Task: estimate the r2SCAN result for an O atom (bonded to 3 In; to 4 In without the defect; 3.37 Å from the defect) at an O vacancy (charge +2; the missing O was bonded to 4 In; nearest metals In at 2.5 Å, In at 2.5 Å, In at 2.5 Å, In at 2.7 Å and In at 3.5 Å) in amorphous In2O3 (remark: such values missed their lab check; a learned potential made the glass).
Answer: NQCC C_Q for ¹⁷O 5.17 MHz and electric-field-gradient (EFG) asymmetry η 0.31

Q: What does rev-vdW-DF2 give for H(ads) on Ir(211) precovered with acac (C5H7O2) at 1.6 ligands/nm² (1.82 nm² cell, acac: acetylacetonate) (remark: this method missed its lab check on clean surfaces; the layer has a lower arrangement that the search missed; the search may have missed a lower arrangement of the layer)?
A: The formation energy relative to H2(g) is -0.74 eV.

Q: What does r2SCAN+rVV10 give for PH3 adsorbed on AlN(10-10), with one NH2 on each top Al and one H on each top N (coverage 1.08 per nm², intact)?
A: The smallest interatomic distance between non-bonded adsorbate P and surface N atoms is 3.33 Å and the maximum change in P–H bond length upon adsorption is 0.005 Å.

Q: What does r2SCAN ΔSCF on r2SCAN+rVV10 geometries give for an N atom (in C6H18AlN3; bonded to 2 C and Al; one of 2 alike) of reacted Al(NMe2)3 (turned into C6H18AlClN3 (with Cl from the slab, on Si)) on Si(100)-(2×1), with one Cl on each dimer atom (coverage 0.85 per nm²) (remark: not checked against measurements; other products may be lower)?
A: The N 1s core-electron binding energy shift (ΔCEBE) from N bonded to 2 C and Al in an isolated Al(NMe2)3 molecule is -1.19 eV, the initial-state part of the N 1s shift (relative to N bonded to 2 C and Al in gaseous Al(NMe2)3) is 0.00 eV and the final-state (screening) part of the N 1s shift (relative to N bonded to 2 C and Al in gaseous Al(NMe2)3) is -1.19 eV.

Task: estimate the RPBE at r2SCAN's lattice result for the O(N)–S(N) pair in c-BN (Cs geometry, charge q = 0).
Answer: interatomic distance d_O–B from the defect O, averaged over 2 adjacent B atoms 1.464 Å

Task: estimate the harmonic transition-state theory on r2SCAN+rVV10//rev-vdW-DF2 result for H transfer to the surface (SiHCl3* → SiCl3* + H*) on the Si-terminated (112) slab of tetragonal MoSi2 with a preadsorbed F layer of 16.9 atoms nm⁻² (supercell area of 1.24 nm²) (remark: the same calculation in rev-vdW-DF2 missed its lab check on clean surfaces' barriers; the surface itself rearranges; the layer rearranges into a higher form than its reference, and a lower one may exist; the layer has a lower arrangement that the search missed; may include a further rebuilding of the surface; further bonds break past the saddle).
Answer: log10 of the backward rate constant in site⁻¹ s⁻¹ at 300 °C and unit coverages -9.7

Task: estimate the r2SCAN result for an O atom (bonded to 2 Ga and 1 Zn; 3.53 Å from the defect) at interstitial H (charge -1; as H on metal; nearest metals Ga at 1.6 Å, Ga at 2.3 Å, Ga at 2.8 Å, Ga at 2.9 Å and Zn at 3.0 Å) in amorphous Ga-Zn oxide (Ga:Zn = 5:1) (remark: such values missed their lab check; a learned potential made the glass; usually not the lowest form at this charge).
Answer: NQCC C_Q for ¹⁷O 5.62 MHz and electric-field-gradient (EFG) asymmetry η 0.37

Q: What does ωB97M-V without VV10//ωB97X-D3(BJ) give for gaseous NbF5(NCMe) (name: (acetonitrile)pentafluoroniobium) (remark: not checked against measurements)?
A: The mean static electronic polarizability volume α′ is 10.7 Å³.

Task: estimate the rev-vdW-DF2 on r2SCAN+rVV10 geometries result for one Fe atom on free-standing graphene with a four-atom hole (one C and its three neighbours) whose 6 rim atoms each carry one H (remark: the same calculation in r2SCAN+rVV10 missed its lab check).
Answer: relative energy of the permeation transition state (reference: isolated atom) -1.40 eV and ΔETS for passing through the sheet (ref. adatom on pristine sheet) -0.86 eV

Q: What does optB88-vdW//rev-vdW-DF2 give for an adlayer of dmap on Al-terminated NiAl(100) (1.49 nm² cell, dmap: 1-dimethylamino-2-propoxide) (remark: not checked against measurements)?
A: The ΔEf per adsorbate at θ = 4.7 nm⁻² (ref. CH4(g), H2O(g), NH3(g), H2(g)) is 2.67 eV.

Q: What does PBEsol ΔSCF on r2SCAN+rVV10 geometries give for an O atom (bonded to Ru, and to 2 In of the surface) of intact adsorbed RuO4 on bare In0.5Ga0.5As(110) (coverage 0.69 per nm²) (remark: not checked against measurements; the alloy is an ordered stand-in; a bond of the surface opens; less sure, as electrons probably drifted into a level that the hole pulls down)?
A: The O 1s binding energy minus that of O bonded to Ru in gaseous RuO4 is -4.53 eV.

Q: What does r2SCAN give for wurtzite-phase CdS (P6_3mc) with an Cl concentration of 2.8×10²⁰ cm⁻³ (1.39% of the S sites) (periodically arranged neutral impurities, cell dimensions from r2SCAN+rVV10 for the undoped crystal, no spin-orbit interaction) (remark: not checked against measurements)?
A: The number of conduction electrons per impurity atom is 1.

Q: What does r2SCAN give for an O atom (bonded to 3 In; 3.18 Å from the defect) at interstitial H (charge +1; as a hydroxyl; nearest metals In at 2.5 Å, In at 2.6 Å, In at 2.7 Å, In at 2.8 Å and In at 3.2 Å) in non-crystalline In-Zn oxide of metal composition In:Zn = 5:1 (remark: not checked against measurements; a learned potential made the glass; without the cell's charged background, about 0.2 eV higher per unit of positive charge; with the core hole its sign may differ)?
A: The initial-state O 1s core-level shift (CLS) from the mean O binding energy in the defect-free film is 0.32 eV and the initial-state oxygen 1s core-electron binding energy minus that of the same atom without the defect is 0.08 eV.

Q: What does r2SCAN+rVV10 give for the band of the O-H stretch of OH bonded to Ga (2 modes per cell) on GaN(0001) slab with its topmost Ga atoms present as 75% Ga–OH and 25% Ga–H2O (1.0 nm² surface cell) (remark: the slab has an unscreened polarization field)?
A: The mean harmonic wavenumber weighted by IR intensity is 3751 cm⁻¹, the anharmonicity-corrected wavenumber (Morse model) is 3563 cm⁻¹ and the harmonic frequency of the deuterated isotopologue (D replacing H) is 2730 cm⁻¹.

Task: estimate the optB86b-vdW result for a parallel bilayer of H-WTe2 on SnS2 midway between AbC AbA and AbC BcB stacking (sites lettered from the bottom, anions in capitals, strained to a common lattice) (remark: not checked against measurements; rough, as the gap is nearly or fully closed; sensitive to the choice of valence shells).
Answer: energy relative to AbC AbA stacking 15.07 meV per unit cell and perpendicular distance between facing atomic planes of neighbouring layers 3.303 Å

Task: estimate the optB86b-vdW result for antiparallel bilayer HfS2 sliding from AbC AcB to AbC BaC stacking (vertical pressure Pz = 2 GPa, site labels in bottom-up order, uppercase anions) (remark: not checked against measurements; this method probably binds layers somewhat too strongly).
Answer: energy barrier for interlayer sliding 22.44 meV per unit cell and sliding energy barrier per unit area 1.986 meV/Å^2

Q: What does r2SCAN+rVV10 give for one Ne atom in LaAlO3 in non-crystalline form (remark: not checked against measurements; a learned potential made the glass; in some cells a structure isn't fully relaxed, or a lower site may be missing)?
A: The insertion energy at the most favorable site (from the gas phase, negative when bound, median across 5 cells) is 0.26 eV and the solution energy E_sol including ZPE at the lowest-energy site (vs. the free gas, negative = bound, median of 5 cells) is 0.29 eV.

Q: What does HSE06 give for K on Hf's site in HfSiO4 in I41/amd (remark: this charge state isn't settled)?
A: The nearest-neighbour K–O distance, charge state +1 is 2.25 Å, the K dopant offset from the lattice site at q = +1 is 0.16 Å, the nearest-neighbour K–O distance, charge state -1 is 2.28 Å, the K dopant offset from the lattice site at q = -1 is 0.21 Å, the nearest-neighbour K–O distance, charge state -2 is 2.32 Å and the K dopant offset from the lattice site at q = -2 is 0.06 Å.

Task: estimate the HSE06 result for an O monovacancy near the interface of Al2O3-capped, As-terminated In0.5Ga0.5As(001) (3.6 Å into the amorphous Al2O3 from interface 2, the lower As-terminated (001) face of In0.5Ga0.5As against Al2O3, at a site bonded to 3 Al) (remark: one site in one model; includes a wider rearrangement of the stack; not converged with the cell's size; a lower structure may be missing; this method missed its lab check).
Answer: effective correlation energy U (negative for negative-U behavior), charge state +1 -1.49 eV

Q: What does optB88-vdW//rev-vdW-DF2 give for *CF2O → *CFO + *F over Pt(111) (remark: not checked against measurements)?
A: The energy of reaction with all species adsorbed separately is -0.02 eV.

Q: What does r2SCAN give for hcp Hf (11-26)[1-100] symmetric tilt grain boundary (remark: not checked against measurements; a lower structure may exist)?
A: The separation work with plain, relaxed crystal surfaces as the final state is 3.47 J m-2.

Task: estimate the r2SCAN on HSE06 geometries result for N on O's site next to N on O's site in InGaZnO4 in P2/m (Ga and Zn ordered in rows, charge +2, spin 1, on the O site with 2 Ga and 2 Zn at a mean 1.99 Å and the O site with 3 In and 1 Zn at a mean 2.12 Å, about C1 symmetry, nucleus: O with 2 Ga at 1.85 to 2.13 Å and 2 Zn at 2.03 to 2.04 Å, 4.04 Å from the atom with the most spin) (remark: the ground state is unsure).
Answer: eQV_zz/h at the ¹⁷O nucleus -2.66 MHz and spin density integrated over the atom's Voronoi cell 0.014 electrons

Q: What does r2SCAN give for an atom of copper in place of silicon at the coincidence boundary between (0001)-oriented ruthenium and the Si-terminated (111) face of CoSi2 (1 solute per 0.86 nm², 7:13 surface unit cell match, twist angle 5.2°, Ru strain 2% and 2%) (remark: not checked against measurements; an idealized interface, with no sites tried inside the Ru; the conductor would break within itself first)?
A: The ΔE_seg (substitutional in bulk CoSi2 → Ru fracture surface, negative means binding) is 0.98 eV.

Q: What does ωB97X-D3(BJ) give for the reactant complex of the gas-phase abstraction Co(Me-amd)2 + H → Co(CH3NC(CH2)NCH3)(Me-amd) + H2 (quintet; Me-amd: N,N'-dimethylacetamidinate)?
A: The C–H distance (bond broken in the reaction) is 1.10 Å, the Mayer bond order of the C–H bond broken in the reaction is 0.94, the internuclear distance R(H–H) of the bond created by the reaction is 5.03 Å and the H–H Mayer bond order (bond formed in the reaction) is 0.00.